DFT results

Ge₂F₂IBr (No. 9) was studied in rVV10, where its bulk modulus equals 17 GPa.
Within DFT (PBEsol), Y₃AuAg₂ (No. 164) is found to have a bulk modulus of 83 GPa.
Within SevenNet-l3i5 (machine-learned potential), AgZnAsS4 (I-4) is found to have a bulk modulus of 28 GPa.
Within PET-MAD-S 1.6 (machine-learned potential), YInN2 (Pmn21) is found to have a bulk modulus of 121 GPa.
Sr₂AgGa₃ (No. 25) was studied in DFT (PBEsol), where its bulk modulus equals 34 GPa.
Y₃Sc₂GaN₆ (No. 123) was studied in PET-MAD-S 1.6 (machine-learned potential), where its bulk modulus equals 163 GPa.
Pd₅SnGe (No. 123) was studied in MACE-MPA-0 (machine-learned potential), where its bulk modulus equals 134 GPa.
Within EAM (force field), Zr3Ni (P4/mmm) is found to have a bulk modulus of 108 GPa.
Within DFT (PBEsol), Cr₇Ge (No. 200) is found to have a bulk modulus of 261 GPa.
Mg₂Al₂Se₃Te₂ (No. 164) was studied in PET-OMAD-S+D3(BJ) (machine-learned potential), where its bulk modulus equals 41 GPa.
Within MACE-MPA-0 (machine-learned potential), NbRuCu₄ (No. 216) is found to have a bulk modulus of 193 GPa.
Within DFT (PBEsol), BaCaAgAu2 (I-4m2) is found to have a bulk modulus of 52 GPa.